Computed values

According to r²SCAN on r²SCAN+rVV10 geometries, a C atom (in a molecule with no bond to the surface; bonded to 3 H and O) of intact adsorbed MeOH on (101) surface of α-cristobalite SiO₂ with a single-silanol density of 4.9 nm⁻² (coverage 0.61 per nm²) has a Bader charge of C (ground state) of 0.48 e, a Bader charge of C (with the core hole, counting its charge) of -0.59 e and an adsorbate's gain of Bader electrons with the core hole (which overstates the charge transfer) of 0.07.
According to r²SCAN on r²SCAN+rVV10 geometries, a C atom (in C12H27HfO3; bonded to O and 3 C; one of 3 alike) of the adsorbed product of the step O-H* + Hf(OtBu)4 → O-Hf(OtBu)3* + tBuOH on hydroxylated α-Al2O3(0001), with 15.3 bridging OH per nm² (coverage 0.73 per nm²) (remark: the product may have lower forms) has a Bader charge of C (ground state) of 0.61 e, a Bader charge of C (with the core hole, counting its charge) of -0.51 e, an adsorbate's gain of Bader electrons with the core hole (which overstates the charge transfer) of 0.11 and a range of the initial-state C 1s shifts over the like atoms (highest less lowest) of 0.28 eV.
According to r²SCAN on r²SCAN+rVV10 geometries, a C atom (bonded to O and Mo; one of 5 alike) of intact adsorbed Mo(CO)6 on clean TiN(100) (coverage 0.86 per nm²) has a Bader charge of C (ground state) of 0.94 e and a range of the initial-state C 1s shifts over the like atoms (highest less lowest) of 0.25 eV.
According to r²SCAN on r²SCAN+rVV10 geometries, a C atom (in C2H6N; bonded to 3 H and N; one of 2 alike) of the adsorbed product of the step SiMe3* → SiMe2* + Me* (earlier: SiMe3(NMe2) dissociates at its bond to NMe2) on clean Mo(110) (coverage 0.89 per nm²) (remark: the product may have lower forms) has a Bader charge of C (ground state) of 0.36 e, a Bader charge of C (with the core hole, counting its charge) of -0.78 e and an adsorbate's gain of Bader electrons with the core hole (which overstates the charge transfer) of 0.56.
According to r²SCAN on r²SCAN+rVV10 geometries, a C atom (in C11H24N3Zr, which has no bond to the surface; bonded to 3 H and N; C-N 1.45 Å; one of 5 alike) of reacted ZrCp(NMe2)3 (turned into C11H24N3Zr (with H from the slab, with no bond to the surface)) on Ru(0001)-(1×1)-H with H in all fcc hollows (coverage 0.99 per nm²) (remark: other products may be lower; the hole is probably overscreened in this small cell; a charge-transfer final state, so the main line may lie higher) has a Bader charge of C (with the core hole, counting its charge) of -0.80 e and an adsorbate's gain of Bader electrons with the core hole (which overstates the charge transfer) of 0.56.
According to r²SCAN on r²SCAN+rVV10 geometries, a C atom (bonded to 3 H and C) of intact adsorbed BuNH2 on Si(100)-(2×1), with one Cl on each dimer atom (coverage 0.85 per nm²) has a Bader charge of C (ground state) of 0.00 e, a Bader charge of C (with the core hole, counting its charge) of -1.08 e and an adsorbate's gain of Bader electrons with the core hole (which overstates the charge transfer) of 0.08.
At the r²SCAN on r²SCAN+rVV10 geometries level, a C atom (in C5HF6O2; bonded to 3 F and C; C-F 1.32 to 1.38 Å, C-C 1.53 Å) of reacted hexafluoroacetylacetone (enol) (split into C5HF6O2 (on Hf) and H (on O)) on bare monoclinic HfO2(-111) (coverage 0.76 per nm²) (remark: other products may be lower) shows a Bader charge of C (ground state) of 1.80 e.